Computed values

[r²SCANh] Ra3SrV2W2O12 in R-3: net magnetic moment μ = 0.0 μB per atom
[DFT (r2SCAN)] rhombohedral Mg2FeRuO6 in R3: net magnetic moment μ = 0.2 μB per atom
[r²SCAN+rVV10] wurtzite-derived Mg2SbN3: net magnetic moment μ = 0.0 μB per atom
[hybrid DFT (HSE06)] monoclinic Ba2Fe6O11 in C2: net magnetic moment μ = 0.0 μB per atom
[r²SCAN+rVV10] rhombohedral RuPoBr6 in R-3m: net magnetic moment μ = 0.0 μB per atom
[DFT (r2SCAN)] orthorhombic CrB in Pnma: net magnetic moment μ = 0.0 μB per atom
[DFT (r2SCAN)] Cr7Ge in C2/m (remark: the magnetic order is undecided): net magnetic moment μ = 0.0 μB per atom
[DFT (r2SCAN)] monoclinic SrAg3GaSe4 in C2/m: net magnetic moment μ = 0.0 μB per atom